First-principles data

With transition-state theory with Eckart tunneling on PBE0-D3(BJ)//ωB97X-D3(BJ), we obtain for gas-phase protolytic ligand exchange between TaCl5 and HN(CH3)2 forming Ta(N(CH3)2)Cl4 and HCl (remark: the same calculation in ωB97M-V missed its lab check on rates; the pair may be trapped as a complex) a log₁₀[k_∞(100 °C)/(cm³ molec⁻¹ s⁻¹)] of -19.4, a log₁₀[k_∞(200 °C)/(cm³ molec⁻¹ s⁻¹)] of -18.3, a log₁₀[k_∞(300 °C)/(cm³ molec⁻¹ s⁻¹)] of -17.5 and a log₁₀[k_∞(400 °C)/(cm³ molec⁻¹ s⁻¹)] of -17.0.

Calculations on the gas-phase protolysis Ru(dmpd)2 + HCOOH → Ru(HCOO)(dmpd) + Hdmpd (Hdmpd: 2,4-dimethyl-1,3-pentadiene, dmpd: 2,4-dimethylpentadienyl) with transition-state theory with Eckart tunneling on PBE0-D3(BJ)//ωB97X-D3(BJ) (remark: the same calculation in ωB97M-V missed its lab check on rates; part of the path wasn't followed, so the barrier may be higher) yield a log₁₀[k_∞(100 °C)/(cm³ molec⁻¹ s⁻¹)] of -20.3, a log₁₀[k_∞(200 °C)/(cm³ molec⁻¹ s⁻¹)] of -19.1, a log₁₀[k_∞(300 °C)/(cm³ molec⁻¹ s⁻¹)] of -18.4 and a log₁₀[k_∞(400 °C)/(cm³ molec⁻¹ s⁻¹)] of -17.8.

Calculations on the gas-phase silylation Ru(dmpd)2 + SiH4 → Ru(SiH3)(dmpd) + Hdmpd (Hdmpd: 2,4-dimethyl-1,3-pentadiene, dmpd: 2,4-dimethylpentadienyl) with transition-state theory with Eckart tunneling on ωB97M-V//ωB97X-D3(BJ) (remark: not checked against measurements; in ωB97M-V at 300 °C it's limited by the products' separation, so only an upper bound; part of the path wasn't followed, so the barrier may be higher) yield a log₁₀[k_∞(100 °C)/(cm³ molec⁻¹ s⁻¹)] of -31.1, a log₁₀[k_∞(200 °C)/(cm³ molec⁻¹ s⁻¹)] of -25.4, a log₁₀[k_∞(300 °C)/(cm³ molec⁻¹ s⁻¹)] of -21.7 and a log₁₀[k_∞(400 °C)/(cm³ molec⁻¹ s⁻¹)] of -19.2.

With transition-state theory with Eckart tunneling on PW6B95-D3(BJ)//ωB97X-D3(BJ), we obtain for the exchange reaction SiH(CH3)3(g) + BH3(g) → SiH2(CH3)2(g) + BH2CH3(g) (remark: not checked against measurements) a log₁₀[k_∞(100 °C)/(cm³ molec⁻¹ s⁻¹)] of -19.4, a log₁₀[k_∞(200 °C)/(cm³ molec⁻¹ s⁻¹)] of -18.2, a log₁₀[k_∞(300 °C)/(cm³ molec⁻¹ s⁻¹)] of -17.4 and a log₁₀[k_∞(400 °C)/(cm³ molec⁻¹ s⁻¹)] of -16.8.

Calculations on the reaction VOCl3(g) + Si2H6(g) → VO(SiH3)Cl2(g) + SiH3Cl(g) with transition-state theory with Eckart tunneling on CCSD(T)//ωB97X-D3(BJ) (remark: not checked against measurements; its basis overbinds saddles with such heavy atoms, so the barrier is probably too low) yield a log₁₀[k_∞(100 °C)/(cm³ molec⁻¹ s⁻¹)] of -35.5, a log₁₀[k_∞(200 °C)/(cm³ molec⁻¹ s⁻¹)] of -31.1, a log₁₀[k_∞(300 °C)/(cm³ molec⁻¹ s⁻¹)] of -28.2 and a log₁₀[k_∞(400 °C)/(cm³ molec⁻¹ s⁻¹)] of -26.1.

With transition-state theory with Eckart tunneling on PW6B95-D3(BJ)//ωB97X-D3(BJ), we obtain for GeCl4 + SiCl3 → GeCl3 + SiCl4 (abstraction, gas phase) a log₁₀[k_∞(100 °C)/(cm³ molec⁻¹ s⁻¹)] of -16.1, a log₁₀[k_∞(200 °C)/(cm³ molec⁻¹ s⁻¹)] of -15.7, a log₁₀[k_∞(300 °C)/(cm³ molec⁻¹ s⁻¹)] of -15.4 and a log₁₀[k_∞(400 °C)/(cm³ molec⁻¹ s⁻¹)] of -15.2.

Calculations on the exchange reaction SiH(CH3)3(g) + AlCl3(g) → SiHCl(CH3)2(g) + Al(CH3)Cl2(g) with transition-state theory with Eckart tunneling on PBE0-D3(BJ)//ωB97X-D3(BJ) (remark: not checked against measurements) yield a log₁₀[k_∞(100 °C)/(cm³ molec⁻¹ s⁻¹)] of -28.7, a log₁₀[k_∞(200 °C)/(cm³ molec⁻¹ s⁻¹)] of -25.7, a log₁₀[k_∞(300 °C)/(cm³ molec⁻¹ s⁻¹)] of -23.8 and a log₁₀[k_∞(400 °C)/(cm³ molec⁻¹ s⁻¹)] of -22.4.

Calculations on the gas-phase oxidative addition Ni(PF3)3 + HCl → NiHCl(PF3)3 with transition-state theory with Eckart tunneling on r²SCAN-D4//ωB97X-D3(BJ) (remark: the same calculation in ωB97M-V missed its lab check on rates; may be far slower at low pressure) yield a log₁₀[k_∞(100 °C)/(cm³ molec⁻¹ s⁻¹)] of -10.8, a log₁₀[k_∞(200 °C)/(cm³ molec⁻¹ s⁻¹)] of -11.3, a log₁₀[k_∞(300 °C)/(cm³ molec⁻¹ s⁻¹)] of -11.7 and a log₁₀[k_∞(400 °C)/(cm³ molec⁻¹ s⁻¹)] of -11.9.

With transition-state theory with Eckart tunneling on ωB97M-V//ωB97X-D3(BJ), we obtain for the insertion channel of the gas-phase SiH2 + RhCl3 reaction leading to Rh(SiH2Cl)Cl2 (remark: this method missed its lab check on rates; in ωB97M-V at 300 °C it's limited by collisions, so only an upper bound; a ground state's spin is unsure; needs a change of spin, so may be far slower; overstated, as the saddle lies below the reactants; may be far slower at low pressure) a log₁₀ k_∞ at 100 °C (singlet PES, k_∞ in cm³ molec⁻¹ s⁻¹) of -9.4, a log₁₀ k_∞ at 200 °C (singlet PES, k_∞ in cm³ molec⁻¹ s⁻¹) of -9.3, a log₁₀ k_∞ at 300 °C (singlet PES, k_∞ in cm³ molec⁻¹ s⁻¹) of -9.3 and a log₁₀ k_∞ at 400 °C (singlet PES, k_∞ in cm³ molec⁻¹ s⁻¹) of -9.2.

With transition-state theory with Eckart tunneling on CCSD(T)//ωB97X-D3(BJ), we obtain for the gas-phase addition MoO2Br2 + H2 → Mo(OH)2Br2 (remark: not checked against measurements; needs a change of spin, so may be far slower; may be far slower at low pressure; a path in another spin may be far faster; its basis overbinds saddles with such heavy atoms, so the barrier is probably too low) a log₁₀ k_∞ at 100 °C (singlet PES, k_∞ in cm³ molec⁻¹ s⁻¹) of -39.8, a log₁₀ k_∞ at 200 °C (singlet PES, k_∞ in cm³ molec⁻¹ s⁻¹) of -34.9, a log₁₀ k_∞ at 300 °C (singlet PES, k_∞ in cm³ molec⁻¹ s⁻¹) of -31.2 and a log₁₀ k_∞ at 400 °C (singlet PES, k_∞ in cm³ molec⁻¹ s⁻¹) of -28.5.

With transition-state theory with Eckart tunneling on PBE0-D3(BJ)//ωB97X-D3(BJ), we obtain for the gas-phase oxidative addition Rh(CH2CHCH2)(CO)2 + CH3CH2I → Rh(CH2CHCH2)(C2H5)I(CO)2 (remark: the same calculation in ωB97M-V missed its lab check on rates; may be far slower at low pressure; backside and radical paths weren't searched) a log₁₀[k_∞(100 °C)/(cm³ molec⁻¹ s⁻¹)] of -34.6, a log₁₀[k_∞(200 °C)/(cm³ molec⁻¹ s⁻¹)] of -30.5, a log₁₀[k_∞(300 °C)/(cm³ molec⁻¹ s⁻¹)] of -27.8 and a log₁₀[k_∞(400 °C)/(cm³ molec⁻¹ s⁻¹)] of -25.9.

Calculations on the gas-phase conversion of SiH(CH3)3 to Si(CH3)3(OCHO) via protonolysis by HCOOH with release of H2 with transition-state theory with Eckart tunneling on ωB97M-V//ωB97X-D3(BJ) (remark: this method missed its lab check on rates) yield a log₁₀[k_∞(100 °C)/(cm³ molec⁻¹ s⁻¹)] of -30.6, a log₁₀[k_∞(200 °C)/(cm³ molec⁻¹ s⁻¹)] of -27.2, a log₁₀[k_∞(300 °C)/(cm³ molec⁻¹ s⁻¹)] of -25.0 and a log₁₀[k_∞(400 °C)/(cm³ molec⁻¹ s⁻¹)] of -23.4.

With transition-state theory with Eckart tunneling on PBE0-D3(BJ)//ωB97X-D3(BJ), we obtain for the gas-phase oxidative addition Ir(CH2CHCH2)(CO)3 + HCl → IrH(CH2CHCH2)Cl(CO)3 (remark: the same calculation in ωB97M-V missed its lab check on rates; may be far slower at low pressure) a log₁₀[k_∞(100 °C)/(cm³ molec⁻¹ s⁻¹)] of -26.3, a log₁₀[k_∞(200 °C)/(cm³ molec⁻¹ s⁻¹)] of -23.4, a log₁₀[k_∞(300 °C)/(cm³ molec⁻¹ s⁻¹)] of -21.5 and a log₁₀[k_∞(400 °C)/(cm³ molec⁻¹ s⁻¹)] of -20.2.

Calculations on the addition channel of the gas-phase MoO2Cl2 + HCHO reaction leading to Mo(HCOO)(OH)Cl2 with transition-state theory with Eckart tunneling on r²SCAN-D4//ωB97X-D3(BJ) (remark: not checked against measurements; needs a change of spin, so may be far slower; may be far slower at low pressure) yield a log₁₀ k_∞ at 100 °C (singlet PES, k_∞ in cm³ molec⁻¹ s⁻¹) of -38.2, a log₁₀ k_∞ at 200 °C (singlet PES, k_∞ in cm³ molec⁻¹ s⁻¹) of -33.7, a log₁₀ k_∞ at 300 °C (singlet PES, k_∞ in cm³ molec⁻¹ s⁻¹) of -30.6 and a log₁₀ k_∞ at 400 °C (singlet PES, k_∞ in cm³ molec⁻¹ s⁻¹) of -28.3.

Calculations on the gas-phase silylation IrCl3 + Si2H6 → Ir(SiH3)Cl2 + SiH3Cl with transition-state theory with Eckart tunneling on CCSD(T)//ωB97X-D3(BJ) (remark: not checked against measurements; overstated, as the saddle lies below the reactants; strong spin-orbit coupling is left out; its basis overbinds saddles with such heavy atoms, so the barrier is probably too low) yield a log₁₀[k_∞(100 °C)/(cm³ molec⁻¹ s⁻¹)] of -9.7, a log₁₀[k_∞(200 °C)/(cm³ molec⁻¹ s⁻¹)] of -10.4, a log₁₀[k_∞(300 °C)/(cm³ molec⁻¹ s⁻¹)] of -11.1 and a log₁₀[k_∞(400 °C)/(cm³ molec⁻¹ s⁻¹)] of -11.6.

With transition-state theory with Eckart tunneling on PBE0-D3(BJ)//ωB97X-D3(BJ), we obtain for the bimolecular oxidative-addition reaction between Rh(CH2CHCH2)(CO)2(g) and SiH2Cl2(g) producing RhH(CH2CHCH2)(SiHCl2)(CO)2(g) (remark: the same calculation in ωB97M-V missed its lab check on rates; part of the path wasn't followed, so the barrier may be higher; a lower saddle may exist; overstated, as the saddle lies below the reactants; may be far slower at low pressure) a log₁₀[k_∞(100 °C)/(cm³ molec⁻¹ s⁻¹)] of -15.6, a log₁₀[k_∞(200 °C)/(cm³ molec⁻¹ s⁻¹)] of -15.6, a log₁₀[k_∞(300 °C)/(cm³ molec⁻¹ s⁻¹)] of -15.6 and a log₁₀[k_∞(400 °C)/(cm³ molec⁻¹ s⁻¹)] of -15.6.

Calculations on the exchange reaction WCl6(g) + Zn(C2H5)2(g) → W(C2H5)Cl5(g) + Zn(C2H5)Cl(g) with transition-state theory with Eckart tunneling on PW6B95-D3(BJ)//ωB97X-D3(BJ) (ωB97X-V for some structures) (remark: not checked against measurements) yield a log₁₀[k_∞(100 °C)/(cm³ molec⁻¹ s⁻¹)] of -21.6, a log₁₀[k_∞(200 °C)/(cm³ molec⁻¹ s⁻¹)] of -20.2, a log₁₀[k_∞(300 °C)/(cm³ molec⁻¹ s⁻¹)] of -19.2 and a log₁₀[k_∞(400 °C)/(cm³ molec⁻¹ s⁻¹)] of -18.5.

Calculations on the gas-phase reaction Hf(CH3O)3Cp + Si(OH)2(OSiH3)2 → Hf(OSi(OH)(OSiH3)2)(CH3O)3 + CpH (second reactant: a molecular model of a geminal silanol; surface modeled: silica) with transition-state theory with Eckart tunneling on ωB97M-V//ωB97X-D3(BJ) (remark: not checked against measurements) yield a log₁₀[k_∞(100 °C)/(cm³ molec⁻¹ s⁻¹)] of -21.0, a log₁₀[k_∞(200 °C)/(cm³ molec⁻¹ s⁻¹)] of -20.5, a log₁₀[k_∞(300 °C)/(cm³ molec⁻¹ s⁻¹)] of -20.1 and a log₁₀[k_∞(400 °C)/(cm³ molec⁻¹ s⁻¹)] of -19.8.

Calculations on the exchange reaction SiH2Cl2(g) + AlI3(g) → SiH2ClI(g) + AlClI2(g) with transition-state theory with Eckart tunneling on PBE0-D3(BJ)//ωB97X-D3(BJ) (remark: not checked against measurements) yield a log₁₀[k_∞(100 °C)/(cm³ molec⁻¹ s⁻¹)] of -19.8, a log₁₀[k_∞(200 °C)/(cm³ molec⁻¹ s⁻¹)] of -18.8, a log₁₀[k_∞(300 °C)/(cm³ molec⁻¹ s⁻¹)] of -18.1 and a log₁₀[k_∞(400 °C)/(cm³ molec⁻¹ s⁻¹)] of -17.6.

Calculations on the gas-phase silylation MoO2Br2 + SiH2Cl2 → MoO2(SiHCl2)Br + HBr with transition-state theory with Eckart tunneling on CCSD(T)//ωB97X-D3(BJ) (remark: not checked against measurements; its basis overbinds saddles with such heavy atoms, so the barrier is probably too low) yield a log₁₀[k_∞(100 °C)/(cm³ molec⁻¹ s⁻¹)] of -37.5, a log₁₀[k_∞(200 °C)/(cm³ molec⁻¹ s⁻¹)] of -32.6, a log₁₀[k_∞(300 °C)/(cm³ molec⁻¹ s⁻¹)] of -29.4 and a log₁₀[k_∞(400 °C)/(cm³ molec⁻¹ s⁻¹)] of -27.1.

Calculations on the gas-phase reaction HfCpCl3 + cyclo[NHSiH2NHSiH2] → Hf(cyclo[NSiH2NHSiH2])Cl3 + CpH (second reactant: a molecular model of a silazane ring of two Si; surface modeled: silicon nitride) with transition-state theory with Eckart tunneling on ωB97M-V//ωB97X-D3(BJ) (remark: not checked against measurements; a structure keeps a stray imaginary mode) yield a log₁₀[k_∞(100 °C)/(cm³ molec⁻¹ s⁻¹)] of -31.4, a log₁₀[k_∞(200 °C)/(cm³ molec⁻¹ s⁻¹)] of -28.2, a log₁₀[k_∞(300 °C)/(cm³ molec⁻¹ s⁻¹)] of -26.0 and a log₁₀[k_∞(400 °C)/(cm³ molec⁻¹ s⁻¹)] of -24.5.

Calculations on the gas-phase reaction MoCp2 + SiH3OH → MoH(OSiH3)Cp2 (second reactant: a molecular model of a lone silanol, in its smallest model; surface modeled: silica) with transition-state theory with Eckart tunneling on ωB97M-V//ωB97X-D3(BJ) (remark: not checked against measurements; needs a change of spin, so may be far slower) yield a log₁₀ k_∞ at 100 °C (singlet PES, k_∞ in cm³ molec⁻¹ s⁻¹) of -21.4, a log₁₀ k_∞ at 200 °C (singlet PES, k_∞ in cm³ molec⁻¹ s⁻¹) of -20.2, a log₁₀ k_∞ at 300 °C (singlet PES, k_∞ in cm³ molec⁻¹ s⁻¹) of -19.4 and a log₁₀ k_∞ at 400 °C (singlet PES, k_∞ in cm³ molec⁻¹ s⁻¹) of -18.8.

Calculations on the bimolecular abstraction CuI + SiH3 → Cu + SiH3I in the gas phase with transition-state theory with Eckart tunneling on PBE0-D3(BJ)//ωB97X-D3(BJ) (remark: not checked against measurements; overstated, as the saddle lies below the reactants) yield a log₁₀[k_∞(100 °C)/(cm³ molec⁻¹ s⁻¹)] of -9.4, a log₁₀[k_∞(200 °C)/(cm³ molec⁻¹ s⁻¹)] of -9.3, a log₁₀[k_∞(300 °C)/(cm³ molec⁻¹ s⁻¹)] of -9.3 and a log₁₀[k_∞(400 °C)/(cm³ molec⁻¹ s⁻¹)] of -9.4.

Calculations on the gas-phase ligand exchange Cu(iPr-amd) + Al(CH3)2Cl → CuCl + Al(iPr-amd)(CH3)2 (iPr-amd: N,N'-diisopropylacetamidinate) with transition-state theory with Eckart tunneling on PW6B95-D3(BJ)//ωB97X-D3(BJ) (remark: not checked against measurements; in ωB97M-V at 300 °C it's limited by collisions, so only an upper bound; overstated, as the saddle lies below the reactants; the pair may be trapped as a complex) yield a log₁₀[k_∞(100 °C)/(cm³ molec⁻¹ s⁻¹)] of -9.6, a log₁₀[k_∞(200 °C)/(cm³ molec⁻¹ s⁻¹)] of -9.5, a log₁₀[k_∞(300 °C)/(cm³ molec⁻¹ s⁻¹)] of -9.5 and a log₁₀[k_∞(400 °C)/(cm³ molec⁻¹ s⁻¹)] of -9.4.